{"compound": "TiSi2", "space_group": "#70", "system": "Pt solute, chemical potentials bounded by the elemental phases or spontaneous vacancy formation, competing compounds not considered", "method": "DFT (r2SCAN)", "remark": "this method missed its lab check; this route is in doubt", "Q (V_Si mechanism, equilibrium, Ti-rich, from the most stable site) [eV]": 1.90, "Si-rich equilibrium activation enthalpy of diffusion via V_Si, with its most stable site as the zero of energy [eV]": 3.64}
{"compound": "WSi2", "space_group": "I4/mmm", "system": "dissolved Al, rich limits set by the pure elements or spontaneous vacancies, ignoring other compounds", "method": "PBEsol on r²SCAN geometries", "remark": "the same calculation in r2SCAN missed its lab check; may not be converged with the cell's size; this route is in doubt", "Q (V_Si mechanism, equilibrium, W-rich, from the most stable site) [eV]": 2.44, "Si-rich equilibrium activation enthalpy of diffusion via V_Si, with its most stable site as the zero of energy [eV]": 3.11}
{"compound": "TaSi2", "space_group": "P6222", "system": "dissolved Ni, rich limits set by the pure elements or spontaneous vacancies, ignoring other compounds", "method": "DFT (r2SCAN)", "remark": "this method missed its lab check", "Q (V_Si mechanism, equilibrium, Ta-rich, from the most stable site) [eV]": 2.46, "Si-rich equilibrium activation enthalpy of diffusion via V_Si, with its most stable site as the zero of energy [eV]": 3.15}
{"compound": "CoSi2", "space_group": "#225", "system": "Al solute, chemical potentials bounded by the elemental phases or spontaneous vacancy formation, competing compounds not considered", "method": "PBEsol on r²SCAN geometries", "remark": "the same calculation in r2SCAN missed its lab check; this route is in doubt", "Q (V_Si mechanism, equilibrium, Co-rich, from the most stable site) [eV]": 3.36, "Si-rich equilibrium activation enthalpy of diffusion via V_Si, with its most stable site as the zero of energy [eV]": 4.22}
{"compound": "MoSi2", "space_group": "I4/mmm", "system": "dissolved Sn, rich limits set by the pure elements or spontaneous vacancies, ignoring other compounds", "method": "optB86b-vdW on r²SCAN geometries", "remark": "the same calculation in r2SCAN missed its lab check; may not be converged with the cell's size; this route is in doubt", "Q (V_Si mechanism, equilibrium, Mo-rich, from the most stable site) [eV]": 1.86, "Si-rich equilibrium activation enthalpy of diffusion via V_Si, with its most stable site as the zero of energy [eV]": 2.55}
{"compound": "NiSi", "space_group": "#62", "system": "In solute, chemical potentials bounded by the elemental phases or spontaneous vacancy formation, competing compounds not considered", "method": "PBEsol on r²SCAN geometries", "remark": "the same calculation in r2SCAN missed its lab check; this route is in doubt", "Q (V_Si mechanism, equilibrium, Ni-rich, from the most stable site) [eV]": 2.30, "Si-rich equilibrium activation enthalpy of diffusion via V_Si, with its most stable site as the zero of energy [eV]": 3.48}